DFT results

Within r²SCAN+rVV10 shifted to the HSE06 gap, LiAcCl4 (#88) is found to have a long-wavelength refractive index of 1.76, a high-frequency dielectric constant ε∞ of 3.11, an index of refraction at 589 nm of 1.79, a birefringence in the long-wavelength limit of 0.018, a Δn(589 nm) of 0.019 and an Abbe number (νd) of 47.

Within r2SCAN meta-GGA, Ca2IrIn8 (P4/mmm) (remark: metallic, and in good metals electrons carry most of the heat) is found to have a K/G of 1.74, a longitudinal sound velocity of 3.67 km/s, a sound velocity vT (shear mode) of 2.09 km/s, a mean sound velocity vm of 2.33 km/s, a Debye characteristic temperature of 240 K and a κ_min of 0.52 W m⁻¹ K⁻¹.